Simulation summary

HSE06 predicts that Al on Ga's site with added F near the interface of amorphous SiO2 on amorphous InGaZnO4 (model 2) (2.3 Å into the amorphous InGaZnO4 from interface 1) (remark: one site in one model; includes a wider rearrangement of the stack; not checked against measurements) has a binding energy versus interstitial F 7.0 Å into amorphous InGaZnO4, positive if bound, p-type limit with EF at the a-InGaZnO4 VBM of 3.86 eV.